Calculated properties

Cu15TaNb4S20 [P-42m] by r2SCAN → calculated bandgap 1.83 eV
Cs2GeSb2 [C2/c] by r2SCAN+rVV10 → mean atomic volume 41.6 Å3/atom
CeTe2I2(101) surface [C2/m] by r2SCAN+rVV10 (remark: perhaps lowered by a distortion) → surface formation energy 0.23 J/m2
NdTbGaAlO6 [P-1] by HSE06 (remark: without LO-TO splitting) → top zone-centre optical mode 723 cm-1
Li4Ag11Al [I4/mmm] by r2SCAN → mean atomic volume 16.4 Å3/atom
NbPd2 [I4/mmm] by r2SCAN → mean atomic volume 15.9 Å3/atom
HgZn3Te4 [P-43m] by r2SCAN+rVV10 → ΔHf -0.43 eV/atom
CaCdHf2O6 [R-3] by r2SCAN → crystallographic density Dx 7.56 g/cm³, energy relative to the most stable decomposition products 27 meV atom⁻¹, cohesive energy Ec 6.48 eV/atom